DFT results

At the r2SCAN meta-GGA level, the Σ11 (110)/(-7 -7 12)[1-10] asymmetric tilt grain boundary in bcc Mo (remark: this method missed its lab check) shows a grain boundary energy of 2.132 J/m² and an excess volume per area of 0.25 Å.

According to RPBE, the Σ17(530)[001] symmetric tilt grain boundary of fcc gold (remark: the same calculation in r2SCAN missed its lab check) has a grain boundary energy of 0.346 J/m².

According to RPBE, the symmetric Σ = 67 (337) [1-10] tilt boundary in fcc iridium (remark: the same calculation in r2SCAN missed its lab check) has a grain boundary energy of 1.282 J/m².

At the DFT (PBEsol) level, the Σ43 (335)[1-10] symmetric tilt grain boundary in rock-salt TiN (remark: not checked against measurements) shows a grain boundary energy of 2.634 J/m².

According to DFT (PBEsol), the Σ17 [001] symmetric tilt grain boundary on the (410) plane of diamond-type Si (remark: not checked against measurements) has a grain boundary energy of 0.564 J/m².

At the RPBE level, the asymmetric 61.9° grain boundary (1 -5 5)/(-7 -1 1) (Σ17) in L12 Al3Sc (remark: not checked against measurements; may depend on the cell's size) shows a grain boundary energy of 0.69 J/m².

According to RPBE, hcp Ru asymmetric GB, 41°, (1 0 -1 -2)/(-1 6 -5 -16) (remark: not checked against measurements) has a grain boundary energy of 2 J/m².

According to r2SCAN meta-GGA, the (321) twin boundary in rutile TiO2 (remark: not checked against measurements; may depend on the cell's size; a lower structure may exist; the boundary is a wide layer) has a grain boundary energy of 0.786 J/m² and an excess volume per area of 0.41 Å.